Simulation summary

PBEsol on rescaled r²SCAN geometries run on AlOs (Pm-3m, No. 221), interstitial carbon, lowest-energy site, C coordinated by 2 Al and 4 Os, C from CH4 with H2 as by-product (remark: not checked against measurements) finished: dissolution energy neglecting zero-point vibrations = 2.87 eV, E_sol incl. r2SCAN ZPE = 2.34 eV
optB86b-vdW on r²SCAN geometries run on Nb4N3 (I4/mmm), Ru on Nb's site, the lowest of the inequivalent sites (remark: not checked against measurements) finished: dissolution energy of Ru with elemental bulk Ru and Nb as reference states = 2.31 eV